Calculated properties

Formula & Space group & Case & Theory & Remark & Result \\
\hline
MgAl2O4 & Fd-3m & temperature: 600 & Boltzmann equation in PET-OMat, on a structure that the potential relaxed and DFT didn't & - & mean lattice thermal conductivity κL at 600 K (BTE, machine learning potential) 12.90 W/m-K; maximum directional lattice thermal conductivity κ_lat at T = 600 K (BTE with MLIP force constants) 12.90 W/m-K; lowest principal lattice thermal conductivity (LTC) at 600 K from a phonon BTE calculation with a machine learning potential (MLP) 12.90 W/m-K; anisotropy factor κ_lat(max)/κ_lat(min) at T = 600 K from the BTE with MLIP force constants 1.00; mean lattice contribution to the thermal conductivity at 600 K with all elements monoisotopic (Boltzmann equation, machine-learnt potential) 12.96 W/m-K; avg. phonon linewidth/frequency (600 K, BTE, ML potential) 2.26 % \\
orthorhombic Cr2SiO4 & Fddd, no. 70 & temperature: 600 & Boltzmann equation in PET-OMat, on a structure that the potential relaxed and DFT didn't & without scattering by spins & mean lattice thermal conductivity κL at 600 K (BTE, machine learning potential) 2.74 W/m-K; maximum directional lattice thermal conductivity κ_lat at T = 600 K (BTE with MLIP force constants) 4.17 W/m-K; lowest principal lattice thermal conductivity (LTC) at 600 K from a phonon BTE calculation with a machine learning potential (MLP) 1.43 W/m-K; anisotropy factor κ_lat(max)/κ_lat(min) at T = 600 K from the BTE with MLIP force constants 2.91; mean lattice contribution to the thermal conductivity at 600 K with all elements monoisotopic (Boltzmann equation, machine-learnt potential) 2.75 W/m-K; MLIP lattice thermal conductivity in the a direction at 600 K from the phonon BTE 2.63 W/m-K \\
cubic ZnGa2O4 & Fd-3m, no. 227 & temperature: 600 & Boltzmann equation in PET-OMat, on a structure that the potential relaxed and DFT didn't & - & mean lattice thermal conductivity κL at 600 K (BTE, machine learning potential) 8.27 W/m-K; maximum directional lattice thermal conductivity κ_lat at T = 600 K (BTE with MLIP force constants) 8.27 W/m-K; lowest principal lattice thermal conductivity (LTC) at 600 K from a phonon BTE calculation with a machine learning potential (MLP) 8.27 W/m-K; anisotropy factor κ_lat(max)/κ_lat(min) at T = 600 K from the BTE with MLIP force constants 1.00; mean lattice contribution to the thermal conductivity at 600 K with all elements monoisotopic (Boltzmann equation, machine-learnt potential) 8.31 W/m-K; avg. phonon linewidth/frequency (600 K, BTE, ML potential) 3.99 % \\
Ni2GeO4 & Fd-3m & temperature: 600 & Boltzmann equation in PET-OMat, on a structure that the potential relaxed and DFT didn't & without scattering by spins & mean lattice thermal conductivity κL at 600 K (BTE, machine learning potential) 12.94 W/m-K; maximum directional lattice thermal conductivity κ_lat at T = 600 K (BTE with MLIP force constants) 12.94 W/m-K; lowest principal lattice thermal conductivity (LTC) at 600 K from a phonon BTE calculation with a machine learning potential (MLP) 12.94 W/m-K; anisotropy factor κ_lat(max)/κ_lat(min) at T = 600 K from the BTE with MLIP force constants 1.00; mean lattice contribution to the thermal conductivity at 600 K with all elements monoisotopic (Boltzmann equation, machine-learnt potential) 13.11 W/m-K; MLIP lattice thermal conductivity in the a direction at 600 K from the phonon BTE 12.94 W/m-K \\